Calculated properties

r²SCAN+rVV10 gives 1T-SiTe2 a lattice constant a of 3.788 Å and a lattice constant c of 6.782 Å.